Simulation summary

According to r²SCAN, Y3CBi [#65] has a modulus of rigidity of 46 GPa and a Young's modulus of 113 GPa.